Within r²SCAN, SrAgSn2 [Cmcm] (remark: elastically unstable) is found to have a density of 6.69 g/cm³.
Hg2Tl6Te3 [P-1] was studied in r²SCAN+rVV10, where its electrons per atom (filled shells, Hg 5d) equals 9.9, its band centre from the Fermi level (filled shells, Hg 5d) equals -7.41 eV, its electrons per atom (filled shells, Tl 6s) equals 1.8, its band centre from the Fermi level (filled shells, Tl 6s) equals -5.85 eV, its electrons per atom (filled shells, Tl 6p) equals 1.3 and its electrons per atom (filled shells, Te 5s) equals 1.8.
Within r²SCAN, Sr2MgAu2Zn [Ibam] is found to have a wavelength (dip in reflectance) of 610 nm and a reflectance (dip in reflectance) of 58 %.
Within r²SCAN, Mn3PdAl4 [Pmmm] is found to have a plasma frequency of 2.88 eV, a rms Fermi velocity of 3.14 ×10⁵ m/s, a resistivity times mean free path of 20.5 ×10⁻¹⁶ Ω m², a lowest plasma frequency of 2.19 eV, a highest plasma frequency of 3.35 eV and a resistivity times mean free path along best axis of 14.1 ×10⁻¹⁶ Ω m².
Within r²SCAN, Y5TaN6 [C2/m] is found to have a daylight through a 10 nm film of 90 %, a width of hyperbolic range of 0.00 eV and a mean interband ε2 from 800 to 2500 nm of 6.4.
Zr5Ru4Ga [P4/mmm] was studied in r²SCAN, where its absorption of a small sphere in water (400 to 700 nm) equals 11 μm²/μm³ and its absorption of a small sphere in water (700 to 1350 nm) equals 4.1 μm²/μm³.
NiRh6Pt [C2/m] was studied in r²SCAN, where its mean Bader charge (Ni) equals 0.26 e, its mean Bader charge (Rh) equals 0.01 e and its mean Bader charge (Pt) equals -0.31 e.
Within r²SCAN+U+rVV10, CuNi2Br6 [P-1] is found to have an electron mass within layers of 6.2 m_e, an electron density of states mass of 6.0 m_e, an effective density of conduction states at 300 K of 3.7e+20 per cm³, a distance to the next conduction band of its spin of 0.01 eV, a hole mass of 1.7 m_e and a hole mass within layers of 1.3 m_e.
Within r²SCAN+U, Mg30FeAlO32 [P4/mmm] is found to have a mean Bader basin volume (Mg) of 4.5 Å³, a mean Bader basin volume (Fe) of 11.3 Å³, a mean Bader basin volume (Al) of 3.3 Å³ and a mean Bader basin volume (O) of 14.0 Å³.
Within r²SCAN+rVV10, IrTe6I3 [R-3c] is found to have a computed least direct gap of 0.99 eV and a computed band gap with spin-orbit coupling of 0.87 eV.
Within r²SCAN, La2Pd3AgAs4 [P-4m2] is found to have an elastic constant (C11) of 148 GPa, an elastic constant (C12) of 80.5 GPa, an elastic constant (C13) of 90.9 GPa, an elastic constant (C33) of 147 GPa, an elastic constant (C44) of 41.3 GPa and an elastic constant (C66) of 25.2 GPa.
V6NiGe [Pm-3] was studied in r²SCAN, where its site moments (V) equals 0.34 μB and its site moments (Ni) equals 0.41 μB.
ZnHfN2 [R-3m] was studied in r²SCAN, where its gap slope with pressure equals -11.4 meV/GPa, its computed gap slope with log volume equals 1.93 eV, its computed least direct gap slope with log volume equals 2.47 eV and its hydrostatic bulk modulus equals 170 GPa.
Zr2Be2Al [P4/mbm] was studied in r²SCAN, where its states at the Fermi level per eV per atom of its element (Zr 4d) equals 0.80 and its states at the Fermi level per eV per atom of its element (Al 3p) equals 0.13.
Within r²SCAN, Na3Tl2AcO6 [C2/m] is found to have a computed least direct gap of 1.36 eV and a computed band gap with spin-orbit coupling of 0.80 eV.
Ag2Al3 [Immm] was studied in r²SCAN (remark: metallic, and in good metals electrons carry most of the heat), where its bulk over shear modulus equals 3.50, its longitudinal sound speed equals 4.80 km/s, its transverse sound speed equals 2.18 km/s, its mean sound speed equals 2.46 km/s, its Debye temperature equals 288 K and its minimum lattice thermal conductivity equals 0.79 W/(m K).
Within HSE, SnTe2 [I-42d] is found to have a computed band gap of 0.97 eV.
Within r²SCAN, CeHo3S6 [P21/m] is found to have a net moment without the 4f moments of Ho of 1 μB per formula unit and a magnetisation without the 4f moments of Ho of 0.050 T.
CaCuSn4 [Cmcm] was studied in r²SCAN, where its elastic constant (C11) equals 94.8 GPa, its elastic constant (C12) equals 34.1 GPa, its elastic constant (C13) equals 42.6 GPa, its elastic constant (C22) equals 74.8 GPa, its elastic constant (C23) equals 36.9 GPa and its elastic constant (C33) equals 93.8 GPa.
CoIr8 [I4/mmm] was studied in r²SCAN, where its field gradient Vzz (Co) equals -0.52 ×10²¹ V/m², its field gradient's asymmetry (Co) equals 0.00, its quadrupole coupling size (Co) equals 5.30 MHz and its highest NQR line (Co) equals 1.14 MHz.
Within HSE, LiMn2SnO6 [P1] is found to have a computed band gap of 1.20 eV.
MgTiB4 [Immm] was studied in r²SCAN, where its elastic constant (C11) equals 574 GPa, its elastic constant (C12) equals 69.0 GPa, its elastic constant (C13) equals 47.8 GPa, its elastic constant (C22) equals 531 GPa, its elastic constant (C23) equals 72.0 GPa and its elastic constant (C33) equals 377 GPa.
UNi2P2 [I4/mmm] was studied in r²SCAN, where its computed band gap with spin-orbit coupling equals 0.00 eV.
C19H12BrN [P-1] was studied in r²SCAN+rVV10, where its energy above hull equals 218 meV/atom, its cohesive energy equals 5.45 eV/atom and its density equals 1.70 g/cm³.
Within r²SCAN+U, pyrochlore Mn2In2O7 is found to have a quadrupole coupling size (In) of 216 MHz and a highest NQR line (In) of 35.9 MHz.
Within r²SCAN, YRu2Zn2B [P4/mmm] is found to have a wavelength (dip in reflectance) of 690 nm and a reflectance (dip in reflectance) of 41 %.
Tl4Ce3NpS8 [R-3m] was studied in r²SCAN+rVV10 shifted to the HSE06 gap, where its refractive index at long wavelengths equals 2.44, its electronic permittivity equals 5.97, its refractive index at 589 nm equals 2.59, its birefringence at long wavelengths equals 0.043, its birefringence at 589 nm equals 0.080 and its onset of direct absorption at 1 per μm equals 2.44 eV.
Y3Zn4Ga4 [Immm] was studied in r²SCAN, where its states at the Fermi level per eV per atom of its element (Y 4d) equals 0.44, its states at the Fermi level per eV per atom of its element (Zn 3d) equals 0.008, its states at the Fermi level per eV per atom of its element (Ga 4s) equals 0.011 and its states at the Fermi level per eV per atom of its element (Ga 4p) equals 0.17.
Within r²SCAN, HfZrRhIr [F-43m] is found to have an absorption of a small sphere in water (400 to 700 nm) of 19 μm²/μm³ and an absorption of a small sphere in water (700 to 1350 nm) of 5.2 μm²/μm³.
Within r²SCAN+rVV10, La2PS [P4/mmm] is found to have a unscreened plasma energy of free electrons of 4.30 eV, a lowest plasmon of 1.50 eV, a width of clear window above plasmon of 0.14 eV, a sunlight absorbed by an opaque piece of 58 %, a daylight through a 10 nm film of 65 % and a width of hyperbolic range of 0.00 eV.
Rb2KTcO4 [I-4] was studied in HSE, where its computed least direct gap equals 2.57 eV and its computed band gap with spin-orbit coupling equals 2.21 eV.
BaGeB2Se6 [P1] was studied in HSE, where its computed band gap equals 2.68 eV.